Calculated properties

the gas-phase dissociative ionization e⁻ + HfCl3(OSiMe3) → HfCl3 + OSiMe3⁺ (rearranged) + 2 e⁻; B2GP-PLYP-D3(BJ)//ωB97X-D3(BJ) (remark: not checked against measurements); thermodynamic energy threshold E_thr at 0 K 12.26 eV
Nb_Ga at the 180° (10-10) domain wall in wurtzite GaN, the zigzag inversion boundary IDB*, charge +2, one defect per 99 Å² of wall; LDA on r2SCAN+rVV10 geometries (remark: not checked against measurements; uncorrected for its images' field, which can attract the wall); defect–domain-wall binding energy (positive = attractive) 0.203 eV; magnitude of ΔE between the domains on either side of the wall 0.000 eV
amorphous In2O3 (a-In2O3), O atom (neighbours In at 2.07 Å (which has 5 O), In at 2.11 Å (5 O), In at 2.14 Å (6 O)), defect-free, quenched sample 3; HSE06 ΔSCF on r2SCAN geometries (remark: not checked against measurements; a learned potential made the glass); O 1s chemical shift in binding energy, referenced to the average of all O sites in the defect-free film -0.07 eV
self-supporting (100)-cut sheet of tetragonal anatase (I41/amd) TiO2 made up of 8 layers of cations, 2×1 cell, with 7 HF taken up on each face per 72 Å² cell; r2SCAN on r2SCAN+rVV10 geometries (remark: not checked against measurements; some molecules are loosely bound and turn easily; sensitive to the arrangement of H); magnitude of the vacuum-level offset between the two faces 0.00 eV
amorphous SiO2 surface bearing 4.1 OH groups per nm², reaction [CHO2]* + Mo(CO)6 → [CHO2]Mo(CO)5* + CO at a full inhibitor layer of HCOOH (bound by HCOOH + OH* → CHO2* + H2O; 4.1 per nm²), less one molecule per cell,, 1.45 nm² cell, gas at 10 Pa; transition-state theory on optB88-vdW//r2SCAN+rVV10 (remark: not checked against measurements; from a constrained structure, not a true saddle; one patch of a glass that a learned potential made; the slab has a lower form; with estimated vibrations); base-10 logarithm of the per-site net rate in s⁻¹ at 150 °C, assuming no competing reactions -6.0; base-10 logarithm of the per-site net rate in s⁻¹ at 250 °C, assuming no competing reactions -4.8; base-10 logarithm of the per-site net rate in s⁻¹ at 350 °C, assuming no competing reactions -3.9
substrate-free HfO2 film with a thickness of 8 cation layers, cut parallel to the (101) plane of the polar Pca21 crystal, polar axis c, bare; one-shot HSE06 on r2SCAN+rVV10 orbitals and geometries (remark: this method missed its lab check; it may have no barrier to the lower form; only metastable; the k-mesh can miss a band edge); ionization energy from the bulk VBM at the positive polar surface 6.22 eV; bulk-based ionization potential (IP) of the negative polar face 8.85 eV
amorphous 2:1:3 indium-gallium-zinc oxide, H atom (neighbours Ga at 1.58 Å (which has 3 O), Ga at 1.97 Å (5 O); nearest O at 2.42 and 2.56 Å) at interstitial H (charge -1; as H on metal; nearest metals Ga at 1.6 Å, Ga at 2.0 Å, Zn at 2.6 Å, Zn at 3.1 Å and In at 3.3 Å); HSE06 on r2SCAN geometries (remark: such values missed their lab check, which had only other elements; a learned potential made the glass; usually not the lowest form at this charge); ²H quadrupole coupling C_Q (eQV_zz/h) 0.093 MHz; η (EFG) 0.04
gas-phase ligand exchange Ru(EtCp)(dmpd) + AlH3 → RuH(EtCp) + AlH2(dmpd), dmpd: 2,4-dimethylpentadienyl; r2SCAN-D4//ωB97X-D3(BJ) (remark: not checked against measurements; one step's saddle wasn't found in DFT); TS enthalpy at 298 K relative to separated reactants (singlet pathway, step 1 of 2) -4.5 kJ/mol
V_O in a-Ga-Zn-O (Ga:Zn = 1:5), 150-atom sample no. 6; HSE06 (relaxed in HSE06) (remark: a learned potential made the glass; not checked against measurements; corrected for the glass's own relaxation); E_m (long-range, from the deepest site), q = +2 1.30 eV
boron arsenide (F-43m), APB on (110), after sliding sideways from the ideal structure, with 10×10²⁰ free electrons per cm³; LDA on r2SCAN geometries (remark: not checked against measurements); fault energy per unit area 225 mJ/m²
a-InGaZnO4 (cooled at 270 K/ps) with interstitial O, at a site where it rests at charge 0 as a peroxide ion, with O bonded to In at 2.16 Å, In at 2.19 Å, Zn at 2.37 Å, and O bonded to Zn at 1.96 Å, Zn at 2.06 Å; DD-PBE0 (remark: a learned potential made the glass; not checked against measurements, and a related check on crystals missed; a single hole may be bound too weakly; one site in one model; a lower form of another sort isn't counted); effective Hubbard correlation energy U of the defect -1.03 eV
surface-bound CH3O on the mixed Co/Si-terminated (100) plane of CoSi, 1.17 nm² cell; rev-vdW-DF2 (remark: the surface itself rearranges; lies above a mixture of thinner and denser layers in rev-vdW-DF2); work function at a coverage of 7.7 per nm² 3.36 eV; mean Bader charge per adsorbate at 7.7 per nm² -0.78 e